{"formula": "Sn2CdPbSe4", "sg": "Cccm, No. 66", "xc": "r²SCAN", "remark": "doubtful: it includes the strain energy of another functional's geometry", "E − E(I4/mmm ordering) [meV atom⁻¹]": 7.936}
{"formula": "BiAgSb2Te4", "sg": "Cmmm, No. 65", "xc": "r²SCAN", "remark": "doubtful", "E − E(I4/mmm ordering) [meV atom⁻¹]": -15.90}
{"formula": "Ba4SbTe2I", "sg": "F222, No. 22", "xc": "PBEsol", "remark": "doubtful: it relaxed to a cell whose proportions differ from the given one's by over 8%", "E − E(I4/mmm ordering) [meV atom⁻¹]": 16.53}
{"formula": "TaW2Mo5", "sg": "P4/mmm", "xc": "LDA", "remark": "doubtful: it includes the strain energy of another functional's geometry", "E − E(I4/mmm ordering) [meV atom⁻¹]": -0.859}
{"formula": "Cs3H2F", "sg": "Cmmm, No. 65", "xc": "HSE06", "E − E(I4/mmm ordering) [meV atom⁻¹]": 0.825}
{"formula": "Fe5Co2Ni", "sg": "P4/mmm", "xc": "SOGGA11", "remark": "doubtful: it includes the strain energy of another functional's geometry", "E − E(I4/mmm ordering) [meV atom⁻¹]": 0.395}
{"formula": "AlW2Nb", "sg": "P4/mmm, No. 123", "case": "P4/mmm configuration, 33% heteroatomic pairs", "xc": "RPA@r2SCAN", "E − E(I4/mmm ordering) [meV atom⁻¹]": -66.20}
{"formula": "Au2Ni", "sg": "Cmmm, No. 65", "case": "Amm2 atomic arrangement", "xc": "SCAN", "E − E(I4/mmm ordering) [meV atom⁻¹]": 40.30}
{"formula": "CuMoTi6", "sg": "Pmmm, No. 47", "xc": "HSE06", "remark": "doubtful: it includes the strain energy of another functional's geometry", "E − E(I4/mmm ordering) [meV atom⁻¹]": 6.538}
{"formula": "Sc2TiN3", "sg": "Cmmm", "xc": "PBEsol", "remark": "doubtful", "E − E(I4/mmm ordering) [meV atom⁻¹]": 4.657}
{"formula": "AgPt2", "sg": "Cmmm, No. 65", "xc": "SevenNet-0 (machine-learned potential)", "E − E(I4/mmm ordering) [meV atom⁻¹]": -12.65}
{"formula": "ULi3O4", "sg": "P2/c, No. 13", "xc": "r²SCAN", "remark": "doubtful: it includes the strain energy of another functional's geometry", "E − E(I4/mmm ordering) [meV atom⁻¹]": 60.52}
{"formula": "Yb4SiSe3", "sg": "P2/c, No. 13", "xc": "HSE06", "remark": "doubtful: it includes the strain energy of another functional's geometry", "E − E(I4/mmm ordering) [meV atom⁻¹]": -23.23}
{"formula": "GaIn2PtZr4", "sg": "I4mm, No. 107", "xc": "HSE06", "remark": "doubtful: it includes the strain energy of another functional's geometry", "E − E(I4/mmm ordering) [meV atom⁻¹]": -1.289}
{"formula": "CuPd3Mg4", "sg": "Pmmm, No. 47", "xc": "PET-MAD-S 1.6 (machine-learned potential)", "E − E(I4/mmm ordering) [meV atom⁻¹]": 1.956}
{"formula": "In4SiS3", "sg": "Cmmm, No. 65", "xc": "LDA", "remark": "doubtful: it includes the strain energy of another functional's geometry", "E − E(I4/mmm ordering) [meV atom⁻¹]": 27.91}
{"formula": "Pb2CdSnTe4", "sg": "F222", "xc": "PET-OMat-S (machine-learned potential)", "E − E(I4/mmm ordering) [meV atom⁻¹]": -6.435}
{"formula": "Sc4GeSe3", "sg": "Cmmm, No. 65", "xc": "PET-OMAD-S (machine-learned potential)", "E − E(I4/mmm ordering) [meV atom⁻¹]": -0.924}